Calculated properties

hcp Zn (P6_3/mmc), at 4 GPa by GGA-PBEsol → D(E) averaged from about 0.2 eV below to about 0.2 eV above EF 0.188 states/eV per atom, average band velocity magnitude at EF 14.62 10⁵ m/s
MoCoAgCu (I-4m2), on the lattice of MoCoNiCu by revPBE → D(E) averaged from about 0.2 eV below to about 0.2 eV above EF 0.839 states/eV per atom, average band velocity magnitude at EF 2.406 10⁵ m/s, largest atomic spin magnetic moment 0.001 μ_B
MoW2 (P-3m1), on the lattice of TiW2 by GGA-PBEsol → D(E) averaged from about 0.2 eV below to about 0.2 eV above EF 0.503 states/eV per atom, average band velocity magnitude at EF 7.795 10⁵ m/s, free-carrier plasma energy averaged over all directions 7.927 eV, intraband plasma energy for polarisation parallel to the basal plane 7.902 eV, Drude ħω_p (c-axis component) 7.978 eV, bulk resistivity × MFP, directional mean 7.378 10⁻¹⁶ Ω m²
delta-SnAu (P6_3/mmc), at 2 GPa by GGA-PBEsol → D(E) averaged from about 0.2 eV below to about 0.2 eV above EF 0.321 states/eV per atom, average band velocity magnitude at EF 11.54 10⁵ m/s, free-carrier plasma energy averaged over all directions 7.443 eV, intraband plasma energy for polarisation parallel to the basal plane 7.673 eV, Drude ħω_p (c-axis component) 6.962 eV, bulk resistivity × MFP, directional mean 10.71 10⁻¹⁶ Ω m²
B2 LaMg (Pm-3m) by rSCAN → D(E) averaged from about 0.2 eV below to about 0.2 eV above EF 1.024 states/eV per atom, average band velocity magnitude at EF 3.456 10⁵ m/s
β-Zr (Im-3m) by GGA-PBE → D(E) averaged from about 0.2 eV below to about 0.2 eV above EF 1.819 states/eV per atom, average band velocity magnitude at EF 4.014 10⁵ m/s, free-carrier plasma energy averaged over all directions 6.361 eV, bulk resistivity × MFP, directional mean 5.706 10⁻¹⁶ Ω m², structural energy difference ΔE relative to the hcp phase 82.98 meV/atom
AlB2-type ScB2 (P6/mmm), +1.6% biaxial strain in the (10-10) plane by optB88-vdW → D(E) averaged from about 0.2 eV below to about 0.2 eV above EF 0.313 states/eV per atom, average band velocity magnitude at EF 5.773 10⁵ m/s
CaSi2 (I4/mmm) by optB88-vdW → D(E) averaged from about 0.2 eV below to about 0.2 eV above EF 0.415 states/eV per atom, average band velocity magnitude at EF 6.085 10⁵ m/s